- ZrNiGe half-Heusler: rVV10 mean electron effective mass 0.67 m_e
- calcium zinc phosphide (CaZnP) (space group C2/m), (110) slab, 11.2 Å film: PBEsol work function 3.75 eV
- lithium calcium bromide (Li2CaBr4) (space group C2/m), (110) slab, 4.0 Å film: PBEsol surface energy 0.20 J/m2
- Ti-Ta-Mo compound TiTa4Mo5 (space group P4/mmm), (101) slab, 9.4 Å film: r²SCAN work function 3.87 eV
- CdI2-type VBr2 (space group P-3m1), sheet, 2 layers: PBEsol+DMFT (remark: not the ground state) largest lasting moment of a d shell in the paramagnet 2.993 μB, largest instantaneous moment of a d shell 3.076 μB
- Ti-V-Ru compound TiVRu (space group I4mm), tungsten replacing titanium (W(Ti)), 1 in 9: optB88-vdW (remark: doubtful: it includes the strain energy of another functional's geometry) substitution energy 0.76 eV
- MnTiF6 (space group Fm-3m), (001) surface, 11.9 Å film: HISS electron affinity 4.40 eV
- Mn-Rh-Ni-Al compound MnRhNiAl (space group F-43m), (110) slab, 6.2 Å film: TM work function 4.70 eV
- Cd3HgZn2S6 (space group P3m1), Al substituting for Cd (site 1 of 3), 1 in 12: PBEsol substitution energy -0.19 eV
- Ca4LaY3Te7S (space group C2/m), middle pair: r²SCAN shortest distance between the two S atoms 6.020 Å
- Ta-W-Mo compound TaW2Mo2 (space group R-3m): PET-OMat-S (machine-learned potential) bulk modulus 257 GPa
- Sc2SbBi (space group P63/mmc): HSE03 (remark: doubtful) density of states within about 0.4 eV of the Fermi level 0.156 states/eV per atom